Computed values

Calculations on AsH3 adsorbed on bare Si(100) in the p(2×2) buckled-dimer reconstruction (supercell area 1.18 nm², p_gas = 10 Pa) with transition-state theory on optB88-vdW//r2SCAN+rVV10 (remark: not checked against measurements) yield a log10 θ_eq of the intact molecule at 250 °C, neglecting reactions of -3.8.
With transition-state theory on rev-vdW-DF2//r2SCAN+rVV10, we obtain for H2O adsorbed on a full inhibitor layer of pyridine (bound by pyridine → C5H4N* + ½ H2; 4.7 per nm²) on bare copper(111) (supercell area 1.48 nm², p_gas = 10 Pa) (remark: r2SCAN+rVV10 missed its lab check on layers' densities and losses) a log10 θ_eq of the intact molecule at 250 °C, neglecting reactions of -8.6.